Simulation summary

We ran r2SCAN meta-GGA on hexagonal C2 Ta1 V1 in P-6m2 and found that its in-plane ρ_0 × λ (⊥ c) is 11.33 10⁻¹⁶ Ω m² and its ρλ along the c-axis is 5.843 10⁻¹⁶ Ω m².
We ran PW91 on alpha-zirconium and found that its in-plane ρ_0 × λ (⊥ c) is 15.05 10⁻¹⁶ Ω m² and its ρλ along the c-axis is 9.375 10⁻¹⁶ Ω m².
We ran r2SCAN meta-GGA on yuanjiangite (AuSn) and found that its in-plane ρ_0 × λ (⊥ c) is 10.51 10⁻¹⁶ Ω m² and its ρλ along the c-axis is 12.23 10⁻¹⁶ Ω m².
When B2 CoAl in Pm-3m (+1.6% biaxial strain in the (001) plane) is calculated with GGA-PBEsol, the in-plane ρ_0 × λ (⊥ c) is 15.35 10⁻¹⁶ Ω m², the ρλ along the c-axis is 19.55 10⁻¹⁶ Ω m², the E_strain is 6.093 meV atom⁻¹ and the mean in-plane stress σ_∥ (positive = tensile) is 5.303 GPa.
When hexagonal Si1 W1 in P-6m2 is calculated with GGA-PBE, the in-plane ρ_0 × λ (⊥ c) is 21.23 10⁻¹⁶ Ω m² and the ρλ along the c-axis is 13.71 10⁻¹⁶ Ω m².
We ran GGA-PBE on gold (Au) (ε_biax = -2% in the (001) plane) and found that its in-plane ρ_0 × λ (⊥ c) is 8.704 10⁻¹⁶ Ω m², its ρλ along the c-axis is 8.483 10⁻¹⁶ Ω m² and its mean in-plane stress σ_∥ (positive = tensile) is -1.856 GPa.
When rock-salt lanthanum monosulphide (ε_biax = -1% in the (001) plane) is calculated with GGA-PBEsol, the in-plane ρ_0 × λ (⊥ c) is 10.65 10⁻¹⁶ Ω m², the ρλ along the c-axis is 11.17 10⁻¹⁶ Ω m², the E_strain is 3.811 meV atom⁻¹ and the mean in-plane stress σ_∥ (positive = tensile) is -2.579 GPa.
We ran r2SCAN meta-GGA on NiAs-type IrSn ((0001) in-plane biaxial strain of +1.6%, no out-of-plane cell relaxation) and found that its in-plane ρ_0 × λ (⊥ c) is 10.16 10⁻¹⁶ Ω m², its ρλ along the c-axis is 14.48 10⁻¹⁶ Ω m², its E_strain is 10.67 meV atom⁻¹ and its mean in-plane stress σ_∥ (positive = tensile) is 5.300 GPa.
When Hf2CN in R-3m is calculated with GGA-PBEsol, the in-plane ρ_0 × λ (⊥ c) is 10.10 10⁻¹⁶ Ω m² and the ρλ along the c-axis is 10.50 10⁻¹⁶ Ω m².
We ran r2SCAN meta-GGA on trigonal Ag1 Cu1 Ru1 in P3m1 (cell parameters taken from AgCuAl) and found that its in-plane ρ_0 × λ (⊥ c) is 6.188 10⁻¹⁶ Ω m² and its ρλ along the c-axis is 10.94 10⁻¹⁶ Ω m².
We ran GGA-PBE on tetragonal Au1 Cu1 in P4/mmm (cell parameters taken from NiCu) and found that its in-plane ρ_0 × λ (⊥ c) is 8.870 10⁻¹⁶ Ω m² and its ρλ along the c-axis is 7.026 10⁻¹⁶ Ω m².
We ran GGA-PBEsol on VWCO in R3m and found that its in-plane ρ_0 × λ (⊥ c) is 7.019 10⁻¹⁶ Ω m² and its ρλ along the c-axis is 51.74 10⁻¹⁶ Ω m².
We ran r2SCAN meta-GGA on B1 tantalum(IV) carbide ((001) in-plane biaxial strain of +1%, no out-of-plane cell relaxation) and found that its in-plane ρ_0 × λ (⊥ c) is 7.095 10⁻¹⁶ Ω m², its ρλ along the c-axis is 7.097 10⁻¹⁶ Ω m², its E_strain is 6.078 meV atom⁻¹ and its mean in-plane stress σ_∥ (positive = tensile) is 8.550 GPa.
When α-nickel sulphide in P6₃/mmc is calculated with GGA-PBEsol, the in-plane ρ_0 × λ (⊥ c) is 14.69 10⁻¹⁶ Ω m² and the ρλ along the c-axis is 6.733 10⁻¹⁶ Ω m².
We ran r2SCAN meta-GGA on trigonal C3 Nb2 Ta1 in P-3m1 and found that its in-plane ρ_0 × λ (⊥ c) is 8.063 10⁻¹⁶ Ω m², its ρλ along the c-axis is 8.343 10⁻¹⁶ Ω m², its Hill-averaged Poisson ratio is 0.224, its longitudinal sound velocity v_l (polycrystalline) is 7.820 km s⁻¹, its polycrystalline transverse sound velocity is 4.663 km s⁻¹ and its Debye temperature from elastic constants is 686.7 K.
We ran r2SCAN meta-GGA on L12 TaCo₃ in Pm-3m (uniaxially strained by -1% along [001]) and found that its in-plane ρ_0 × λ (⊥ c) is 10.69 10⁻¹⁶ Ω m², its ρλ along the c-axis is 10.96 10⁻¹⁶ Ω m², its E_strain is 1.126 meV atom⁻¹ and its uniaxial stress (tension positive) is -3.042 GPa.
We ran GGA-PBEsol on rhombohedral calcium subnitride (Ca₂N) in R-3m (at a pressure of 1 GPa) and found that its in-plane ρ_0 × λ (⊥ c) is 21.49 10⁻¹⁶ Ω m² and its ρλ along the c-axis is 218.9 10⁻¹⁶ Ω m².
When TiWIrCu in P4mm is calculated with r2SCAN meta-GGA, the in-plane ρ_0 × λ (⊥ c) is 11.12 10⁻¹⁶ Ω m² and the ρλ along the c-axis is 20.76 10⁻¹⁶ Ω m².
We ran GGA-PBEsol on D022 titanium trialuminide (ε_biax = -0.75% in the (001) plane) and found that its in-plane ρ_0 × λ (⊥ c) is 13.97 10⁻¹⁶ Ω m², its ρλ along the c-axis is 15.11 10⁻¹⁶ Ω m², its E_strain is 1.436 meV atom⁻¹ and its mean in-plane stress σ_∥ (positive = tensile) is -2.158 GPa.
When tetragonal Al1 Cu1 Ru1 in I4mm (cell parameters taken from NiCuAl) is calculated with r2SCAN meta-GGA, the in-plane ρ_0 × λ (⊥ c) is 5.993 10⁻¹⁶ Ω m² and the ρλ along the c-axis is 12.13 10⁻¹⁶ Ω m².
When beta-elemental tin (ε_biax = +1.6% in the (001) plane) is calculated with r2SCAN meta-GGA, the in-plane ρ_0 × λ (⊥ c) is 8.296 10⁻¹⁶ Ω m², the ρλ along the c-axis is 9.789 10⁻¹⁶ Ω m² and the mean in-plane stress σ_∥ (positive = tensile) is 1.081 GPa.
We ran r2SCAN meta-GGA on γ-TiCu (ε_biax = +3% in the (001) plane) and found that its in-plane ρ_0 × λ (⊥ c) is 10.71 10⁻¹⁶ Ω m², its ρλ along the c-axis is 20.93 10⁻¹⁶ Ω m², its E_strain is 14.27 meV atom⁻¹ and its mean in-plane stress σ_∥ (positive = tensile) is 5.582 GPa.
When B2 ScAg (uniaxially strained by +2% along [001]) is calculated with GGA-PBE, the in-plane ρ_0 × λ (⊥ c) is 10.91 10⁻¹⁶ Ω m², the ρλ along the c-axis is 10.16 10⁻¹⁶ Ω m², the E_strain is 0.396 meV atom⁻¹ and the uniaxial stress (tension positive) is 0.581 GPa.
When cubic elemental tantalum (Ta) in Im-3m ((001) in-plane biaxial strain of +3%, no out-of-plane cell relaxation) is calculated with r2SCAN meta-GGA, the in-plane ρ_0 × λ (⊥ c) is 4.790 10⁻¹⁶ Ω m², the ρλ along the c-axis is 4.402 10⁻¹⁶ Ω m², the E_strain is 41.62 meV atom⁻¹ and the mean in-plane stress σ_∥ (positive = tensile) is 11.74 GPa.